Computed values

According to PET-OMat-S (machine-learned potential), Sr8RuIr3 (#221) has an enthalpy of formation of 0.06 eV per atom.
At the BEEF-vdW level, Fe2CoGe (#216) shows an enthalpy of formation of -0.15 eV per atom.
According to PBEsol+D3(BJ)-ATM, GaAlBP3 (#44) has an enthalpy of formation of -0.24 eV per atom.
According to TM, LaTiNO2 (#24) has an enthalpy of formation of -2.85 eV per atom.
According to r2SCAN meta-GGA, In3TiAl2Sb6 (#25) (remark: doubtful: the cell isn't fully relaxed) has an enthalpy of formation of -0.18 eV per atom.
According to r2SCAN meta-GGA, Sr2Ga3Al5 (#115) has an enthalpy of formation of -0.37 eV per atom.
According to LAK, Pb2HfTiO6 (#146) (remark: doubtful: it includes the strain energy of another functional's geometry) has an enthalpy of formation of -2.77 eV per atom.
According to PET-OMat-S (machine-learned potential), AgCNSe (#58) has an enthalpy of formation of 0.25 eV per atom.
At the AM05 level, BeCd2Se3 (#156) (remark: doubtful: it includes the strain energy of another functional's geometry) shows an enthalpy of formation of -0.54 eV per atom.
At the MS0 level, NbMoSi4 (C2/m) (remark: doubtful: it includes the strain energy of another functional's geometry) shows an enthalpy of formation of -0.28 eV per atom.
According to DFT (PBEsol), TiWCu2Ge4 (P4mm) has an enthalpy of formation of -0.17 eV per atom.
According to r2SCAN meta-GGA, CaSnCl4 (C2/m) (remark: doubtful: it includes the strain energy of another functional's geometry) has an enthalpy of formation of -1.87 eV per atom.
At the r2SCAN meta-GGA level, Cd7S5SeTe (#160) (remark: doubtful: it includes the strain energy of another functional's geometry) shows an enthalpy of formation of -0.63 eV per atom.
According to HSE06 hybrid DFT, BaAgAuS2 (#67) has an enthalpy of formation of -1.00 eV per atom.
According to PET-OMAD-S (machine-learned potential), TaNbN2 (#69) has an enthalpy of formation of -0.86 eV per atom.
At the r2SCAN meta-GGA level, CuAgCdGeS3Se (P1) shows an enthalpy of formation of -0.47 eV per atom.